HSE06 gives ZnSb₂(100) (No. 14) (9.8 Å thick layer) a calculated band gap of 1.20 eV. PBEsol predicts that Ga₃AlCo₂Ir₄Hf₂Ti₄ (No. 42) has a calculated band gap of 0.00 eV. HSE06 gives the (100) surface of AlB2N2P (I-4m2) (4.5 Å film) a calculated band gap of 0.00 eV. HSE06 predicts that GaNiPtSc(112̄0) (No. 187) (10.4 Å thick layer) has a calculated band gap of 0.00 eV. As measured, bulk V3B2 (P4/mbm) has a band gap of 0 eV (metallic, no gap). LDA predicts that V₃B₂(100) (No. 127) (11.4 Å thick layer) has a calculated band gap of 0.00 eV. mBEEF gives L12 Rh₃Nb(111) (11.1 Å thick layer) a calculated band gap of 0.00 eV. Experiment gives bulk ZnAg2GeS4 (tetragonal, I-42m) a band gap of 2.5 eV. PBEsol predicts that wurtzite-stannite ZnAg₂GeS₄(010) (13.9 Å thick layer) has a calculated band gap of 0.95 eV. HSE06 predicts that Pt₈Co(100) (No. 139) (12.4 Å thick layer) has a calculated band gap of 0.00 eV.